| formula | space group | case | method | remark | net moment [μB per atom] | experiment |
|---|---|---|---|---|---|---|
| tetragonal Ni₁₂In₂AlGa | I4/mmm | -2.4% isotropic strain within the (001) plane | r2SCAN | - | 0.21 | - |
| tetragonal Rb₂MoOCl₅ | I4mm | +2% (110) biaxial strain, out-of-plane dimension fixed | PBEsol | - | 0.11 | - |
| Cu4FeSi2S7 | C2 | - | LDA | not the ground state | 0.29 | - |
| tetragonal Fe₃GaCd₂ | P4/mmm | in the Fe₃GaAl₂ lattice | HSE06 | doubtful | 1.25 | - |
| orthorhombic CdSnCu₂O₄ | Pmm2 | - | PBEsol | - | 0.09 | - |
| cubic Cu₄As₆N₁₂O | I4̄3m | pressure: 9 GPa | r2SCAN | - | 0.17 | - |
| trigonal Ba₂PbMnO₆ | P3̄m1 | two-up, one-down spin sequence | SCAN0 | - | 0.10 | - |
| tetragonal CmSe₂ | P4/nmm | - | PBEsol | - | 2.30 | - |
| hexagonal Mo₂Ir₃Co₃ | P6̄m2 | - | MS2 | - | 0.48 | - |
| monoclinic Ba₃IrO₆ | C2/m | - | vdW-DF-cx | - | 0.29 | - |
| tetragonal Mn₇Pd₉ | I4/mmm | pressure: 6 GPa | PBEsol | not the ground state | 1.90 | - |
| Fe3Cu2Co2 | C2/m | - | PBEsol | - | 1.49 | - |
| cubic CaVO₃ | - | in the SrVO₃ lattice | WC | doubtful: the k-mesh, or the interpolation on it, may be too coarse | 0.07 | - |
| hexagonal Ni₈AgAu₃ | P6̄m2 | - | HLE17 | - | 0.28 | - |
| tetragonal Ba₂CuSi₂O₇ | P4̄2₁m | pressure: 4 GPa | AK13 | - | 0.08 | - |
| monoclinic Mn₄As₃ | C2/m | - | HSE06 | not the ground state | 1.98 | - |
| monoclinic Mo₂VSe₆ | C2/m | - | TASK | - | 0.09 | - |
| orthorhombic CeCuHf₂N₄ | Cmcm | - | GAM | - | 0.08 | - |
| tetragonal MnPtCu₂ | P4/mmm | pressure: 2.5 GPa | HSE06 | - | 1.19 | - |
| tetragonal CrN | I4/mmm | +2% isotropic strain within the (110) plane | MVS | - | 0.00 | - |
| tetragonal Y₂CoNi₄Si₃ | P4̄m2 | -1% axial strain in the [100] direction | SOGGA | - | 0.20 | - |
| orthorhombic TiMnPdCd | Pmmm | +1.5% isotropic strain within the (010) plane | r²SCAN+SOC | doubtful | 0.40 | - |
| β-oxygen (O) | - | +1% isotropic strain within the (0001) plane | r²SCAN+D3(BJ) | - | 1.00 | - |
| rhombohedral CoPd | R3̄m | - | MN15-L | - | 1.12 | CoPd (phase not stated): saturation moment per atom 1.16 μB |
| Fe5Co2Ni | Cmm2 | - | LDA | - | 1.96 | - |
| trigonal KNiRhCl₆ | P3̄1m | - | rev-vdW-DF2 | - | 0.22 | - |
| BaLaMn2S5 | P4/mmm | -0.75% biaxial strain in the (001) plane | vdW-DF-cx | - | 0.92 | - |
| tetragonal Fe₅CoRh₂ | P4/mmm | - | r2SCAN | - | 2.33 | - |
| tetragonal CrMg₂AuN | P4/mmm | - | PBEsol+SOC | not the ground state | 0.48 | - |
| hexagonal UCo₆Ge₆ | P6/mmm | +2.4% strain along [112̄0], no Poisson relaxation | PBEsol | doubtful | 0.18 | - |
| orthorhombic NiGa₂O₄ | Imma | - | LDA+U | - | 0.29 | - |
| tetragonal MnCo₂Al₂Ga₂ | P4mm | - | LDA | - | 0.20 | - |